First-principles data

DFT (r2SCAN) run on rock-salt SrS (Fm-3m), +3.6% biaxial strain in the (110) plane finished: ΔE vs. the undeformed cell = 21.01 meV atom⁻¹, mean biaxial stress (tension positive) = 3.478 GPa
GFN1-xTB (tight binding) run on ordered NiGe0.25Si0.75 (Amm2), -0.75% biaxial strain parallel to (001) finished: ΔE vs. the undeformed cell = 0.393 meV atom⁻¹, mean biaxial stress (tension positive) = -0.846 GPa
PET-OMAD-S (machine-learned potential) run on Co3ZnSi5 (P3m1), +1.2% biaxial strain in the (0001) plane finished: ΔE vs. the undeformed cell = 3.283 meV atom⁻¹, mean biaxial stress (tension positive) = 3.317 GPa
MACE-MPA-0 (machine-learned potential) run on Zr3NbTi4Si8 (Pmm2), -0.8% biaxial strain parallel to (001) finished: ΔE vs. the undeformed cell = 1.903 meV atom⁻¹, mean biaxial stress (tension positive) = -2.408 GPa
RPBE run on C3Si (P-4m2), -1% biaxial strain parallel to (001) finished: ΔE vs. the undeformed cell = 3.110 meV atom⁻¹, mean biaxial stress (tension positive) = -6.027 GPa
rigid-ion Morse (force field) run on MgSnSiO5 (Amm2), +2.4% [001] uniaxial strain finished: ΔE vs. the undeformed cell = 3.139 meV atom⁻¹, stress along the uniaxial loading direction (positive for tension) = 3.589 GPa
SevenNet-0 (machine-learned potential) run on NaMnH3 (Pm-3m), +0.75% biaxial strain in the (111) plane (remark: not the ground state) finished: ΔE vs. the undeformed cell = 0.293 meV atom⁻¹, mean biaxial stress (tension positive) = 0.685 GPa
MACE-MPA-0 (machine-learned potential) run on FePtNi2 (P2/m), +2.25% biaxial strain parallel to (010) finished: ΔE vs. the undeformed cell = 9.335 meV atom⁻¹, mean biaxial stress (tension positive) = 4.867 GPa